compound  space group  case  method  remark  result
ScNbO4  Pnc2  -  r2SCAN  -  a-axis lattice constant 5.105 Å; cell parameter along the b axis 4.813 Å; unit-cell edge length c 5.705 Å
NaTiS2  -  (11-20) film, about 10 Å thick, with Ag for the outermost Na  PBEsol  -  mean NN distance 2.433 Å; z_max − z_min of the atomic positions 8.918 Å; distance from a substituted site to the nearest host atom in the film 2.495 Å
InBi4Te7  P-3m1  -  r2SCAN+SOC  doubtful: it includes the strain energy of another functional's geometry  E_f -0.21 eV/atom
FeAsTe  P21/c  (010) surface, 6.0 Å film  r2SCAN  -  IP 5.17 eV
Y2C3N6  C2/m  Ag substituting for Y, 1 in 6  r2SCAN  doubtful: the result may have an error that comes from the set-up or the analysis  mean dopant–neighbour distance over the 7 closest atoms 2.516 Å
trigonal HgZnSe2  No. 156  -  ωB97X  -  calculated maximum gap around the Fermi energy 4.896 eV; calculated HOMO-LUMO gap 4.896 eV
Mn6BSi2  P-62m  -  MACE-MPA-0 (machine-learned potential)  -  atomic volume 10.9 Å³/atom
hexagonal Sc4ZnC2Bi  No. 187  -  PBEsol  -  atomic volume 17.6 Å³/atom
Fe2Co2Ni  I4mm  (100) surface, 3.7 Å film  HSE06  doubtful: the run may have ended in a false, metastable or unconverged electronic or spin state  mean density of states in a window of roughly ±0.2 eV centred on E_F 0.255 states/eV per atom; spin polarisation in the vicinity of the Fermi level -4.42 %; largest on-site spin moment 3.221 μB
BaSrAg8Zn2  P-6m2  -  MACE-MPA-0 (machine-learned potential)  -  elastic Debye temperature θ_D 188.4 K
triclinic Ga4Al2PSb3As2  No. 1  -  WC  doubtful: it includes the strain energy of another functional's geometry  mixing enthalpy with respect to R3 Ga4Al2PAs5 and R3 Ga4Al2PSb5 15.27 meV/atom
tetragonal Rh2CoAl4  No. 123  -  PBEsol  -  mean density of states in a window of roughly ±0.4 eV centred on E_F 0.465 states/eV per atom